First-principles data

orthorhombic La2SnBi5 (Cmmm, #65) was studied in r2SCAN+rVV10, where its volume-normalized absorption cross section of a small nanosphere in water (400–700 nm) equals 13 μm²/μm³ and its volume-normalized absorption cross section of a small nanosphere in water (700–1350 nm) equals 3.5 μm²/μm³.